DFT results

Compound, Symmetry, Theory, Result
ZrPd₇As₂, #139, PBEsol, "elastic stiffness c33 201.2 GPa; elastic stiffness c44 68.83 GPa; ν_VRH 0.377; isotropic aggregate V_P 4.782 km/s; speed of sound (shear waves, polycrystal) 2.123 km/s; Θ_D (elastic) 282.4 K"
SrNi4Cu8, I4/mmm, PBEsol, elastic stiffness c33 258.1 GPa; elastic stiffness c44 46.93 GPa; ν_VRH 0.318
Hf2S, P-3m1, PBEsol, "elastic stiffness c33 220.6 GPa; elastic stiffness c44 99.76 GPa; ν_VRH 0.312; isotropic aggregate V_P 4.454 km/s; speed of sound (shear waves, polycrystal) 2.329 km/s; Θ_D (elastic) 291.8 K"
NbNiSi, #129, PBEsol, "elastic stiffness c33 377.2 GPa; elastic stiffness c44 116.8 GPa; ν_VRH 0.281; isotropic aggregate V_P 7.020 km/s; speed of sound (shear waves, polycrystal) 3.873 km/s; Θ_D (elastic) 542.1 K"
YScGa, P4/nmm, PBEsol, elastic stiffness c33 99.98 GPa; elastic stiffness c44 28.15 GPa; ν_VRH 0.352
MgCuP, P-62m, PBEsol, "elastic stiffness c33 197.9 GPa; elastic stiffness c44 41.03 GPa; ν_VRH 0.282; isotropic aggregate V_P 6.195 km/s; speed of sound (shear waves, polycrystal) 3.416 km/s; Θ_D (elastic) 466.2 K"
Zr₅Ga₃, #140, PBEsol, "elastic stiffness c33 183.2 GPa; elastic stiffness c44 36.70 GPa; ν_VRH 0.302; isotropic aggregate V_P 5.145 km/s; speed of sound (shear waves, polycrystal) 2.738 km/s; Θ_D (elastic) 339.2 K"
Sc₂Co₂GeSi, #99, PBEsol, "elastic stiffness c33 189.3 GPa; elastic stiffness c44 58.04 GPa; ν_VRH 0.266; isotropic aggregate V_P 6.235 km/s; speed of sound (shear waves, polycrystal) 3.523 km/s; Θ_D (elastic) 472.3 K"
Pd₆ZnSi, #139, PBEsol, "elastic stiffness c33 231.3 GPa; elastic stiffness c44 90.76 GPa; ν_VRH 0.372; isotropic aggregate V_P 4.939 km/s; speed of sound (shear waves, polycrystal) 2.228 km/s; Θ_D (elastic) 310.6 K"
MgCo5Ga4, P4/mmm, PBEsol, "elastic stiffness c33 253.8 GPa; elastic stiffness c44 118.1 GPa; ν_VRH 0.270; isotropic aggregate V_P 5.906 km/s; speed of sound (shear waves, polycrystal) 3.318 km/s; Θ_D (elastic) 483.0 K"
Ca₂Au₂PSb, #156, PBEsol, "elastic stiffness c33 55.23 GPa; elastic stiffness c44 29.53 GPa; ν_VRH 0.281; isotropic aggregate V_P 3.614 km/s; speed of sound (shear waves, polycrystal) 1.993 km/s; Θ_D (elastic) 234.7 K"
Ti₃NbRu₄, #123, PBEsol, "elastic stiffness c33 395.9 GPa; elastic stiffness c44 92.91 GPa; ν_VRH 0.311; isotropic aggregate V_P 6.416 km/s; speed of sound (shear waves, polycrystal) 3.363 km/s; Θ_D (elastic) 459.8 K"
Zr₃RhNi₂Ga₃, #189, PBEsol, "elastic stiffness c33 185.0 GPa; elastic stiffness c44 87.56 GPa; ν_VRH 0.316; isotropic aggregate V_P 5.499 km/s; speed of sound (shear waves, polycrystal) 2.850 km/s; Θ_D (elastic) 379.0 K"
W3MoCr2, P4/mmm, PBEsol, "elastic stiffness c33 523.5 GPa; elastic stiffness c44 115.3 GPa; ν_VRH 0.306; isotropic aggregate V_P 5.702 km/s; speed of sound (shear waves, polycrystal) 3.016 km/s; Θ_D (elastic) 414.9 K"
Sr₅Pt₂Sn, #140, PBEsol, elastic stiffness c33 47.23 GPa; elastic stiffness c44 20.63 GPa; ν_VRH 0.288
LaIr₂GaGe, #129, PBEsol, "elastic stiffness c33 221.7 GPa; elastic stiffness c44 54.24 GPa; ν_VRH 0.371; isotropic aggregate V_P 4.261 km/s; speed of sound (shear waves, polycrystal) 1.931 km/s; Θ_D (elastic) 245.7 K"
Cu₃AgGa₄O₈, #166, PBEsol, "elastic stiffness c33 481.8 GPa; elastic stiffness c44 27.52 GPa; max. Γ phonon freq. (computed cell) 690.7 cm-1; ν_VRH 0.339; isotropic aggregate V_P 6.080 km/s; speed of sound (shear waves, polycrystal) 3.000 km/s"
SrAgCuGe₂, #119, HSE06, elastic stiffness c33 123.4 GPa; elastic stiffness c44 42.37 GPa; ν_VRH 0.263
La₃Cu₂Zn, #123, PBEsol, "elastic stiffness c33 71.08 GPa; elastic stiffness c44 26.74 GPa; ν_VRH 0.341; isotropic aggregate V_P 3.450 km/s; speed of sound (shear waves, polycrystal) 1.695 km/s; Θ_D (elastic) 197.0 K"
Co₄Ga₃Al, #123, r²SCAN, "elastic stiffness c33 292.1 GPa; elastic stiffness c44 136.5 GPa; ν_VRH 0.283; isotropic aggregate V_P 6.285 km/s; speed of sound (shear waves, polycrystal) 3.455 km/s; Θ_D (elastic) 508.9 K"
La₂Ir₄InGa₃, #115, HSE12s, elastic stiffness c33 207.1 GPa; elastic stiffness c44 32.33 GPa; ν_VRH 0.372
Ti3Ni2, P4/mmm, PBEsol, "elastic stiffness c33 173.8 GPa; elastic stiffness c44 59.59 GPa; ν_VRH 0.388; isotropic aggregate V_P 5.739 km/s; speed of sound (shear waves, polycrystal) 2.454 km/s; Θ_D (elastic) 344.5 K"
Ba₄Mg₅Y, #123, PBEsol, elastic stiffness c33 30.14 GPa; elastic stiffness c44 21.55 GPa; ν_VRH 0.250
SrScAs, #129, PBEsol, "elastic stiffness c33 19.61 GPa; elastic stiffness c44 18.28 GPa; ν_VRH 0.146; isotropic aggregate V_P 3.609 km/s; speed of sound (shear waves, polycrystal) 2.323 km/s; Θ_D (elastic) 250.1 K"